Calculations on Pb_Ag in LiAgGa2S4 in No. 82 (sublattice concentration 1/4) with r2SCAN yield a substitution energy of 2.14 eV. With r2SCAN+D3(BJ), we obtain for neutral Cd_Sn in Cd2SnSiO6 in No. 146 (supercell of 40 atoms) a net spin moment of the cell of 2 μB and a largest spin moment on one atom of 0.236 μB. With HSE12s, we obtain for the (1 0 0) surface of Mg2Cd3S5 in No. 119 (4.1 Å thick) a theoretical band gap of 3.52 eV. Calculations on Ti2NbB4 in Immm with r2SCAN+SOC yield a density of states within about 0.2 eV of the Fermi level of 0.285 states/eV per atom. With r2SCAN, we obtain for CsRb2CrF6 in No. 225 a largest spin moment on one atom of 2.547 μB. With HSEsol, we obtain for P_S (site 1 of 7) in Ta2Sn2S7Se in No. 156 (sublattice concentration 1/28) a density of states within about 0.4 eV of the Fermi level of 0.277 states/eV per atom. With HSE06, we obtain for S_Te (site 3 of 7) in Cd7ZnSeTe7 in No. 8 (sublattice concentration 1/21) a theoretical widest gap near the Fermi level of 1.243 eV and a theoretical gap between filled and empty levels of 1.243 eV. With r2SCAN, we obtain for neutral S_Mn in Mn2SCl2 in No. 12 (30-atom supercell, elemental reference states) (remark: doubtful: it includes the strain energy of another functional's geometry) a formation energy of 4.49 eV. With HSE06, we obtain for the (10-11) surface of RuIr2Si2 in No. 164 (11.4 Å thick) a theoretical band gap of 0.00 eV. With PBEsol, we obtain for neutral Sb_i in Sr2Pd4P3Sb in No. 115 (supercell of 30 atoms) a density of states within about 0.4 eV of the Fermi level of 0.346 states/eV per atom. Calculations on the (11-20) surface of HgBiAs in No. 160 (6.0 Å thick) with HSE06 (remark: doubtful: this k-mesh is coarse for a metal) yield an electron affinity of 4.16 eV. With r2SCAN+rVV10, we obtain for Sn_Pd in PdAl in No. 198 (sublattice concentration 1/32) a density of states within about 0.4 eV of the Fermi level of 0.154 states/eV per atom.